DFT results

| formula | space group | theory | result |
|---|---|---|---|
| tetragonal La2Ag3In4Al | P-4m2, no. 115 | r2SCAN | per-atom electron population of the occupied In(5s) states 1.2; indium 5s band centre (filled states only, Fermi level at zero) -5.81 eV; per-atom electron population of the occupied In(5p) states 2.3; indium 5p band centre (filled states only, Fermi level at zero) -2.46 eV; per-atom electron population of the occupied Al(3p) states 2.2; aluminum 3p band centre (filled states only, Fermi level at zero) -3.09 eV |
| tetragonal V5Cr4Mn | P4/mmm, no. 123 | r2SCAN | per-atom electron population of the occupied V(3d) states 3.9; vanadium 3d band centre (filled states only, Fermi level at zero) -1.61 eV; per-atom electron population of the occupied Cr(3d) states 5.2; chromium 3d band centre (filled states only, Fermi level at zero) -1.60 eV; per-atom electron population of the occupied Mn(3d) states 5.9; manganese 3d band centre (filled states only, Fermi level at zero) -2.14 eV |